First-principles data

[r2SCAN+rVV10] supported Re_6 cluster on bare NiAl(110), lowest in energy among the heaped or upright isomers (remark: the program warned about an electronic state): shortest Re-Re internuclear distance in the cluster = 2.32 angstrom, min. distance to a surface aluminum atom = 2.47 angstrom, net Bader charge of the cluster = -1.59 e, m_s of the cluster (Hirshfeld, net) = 1.6 Bohr magnetons, metal–support adhesion energy of the whole cluster, with the free cluster held in its adsorbed shape (positive if bound) = 14.67 eV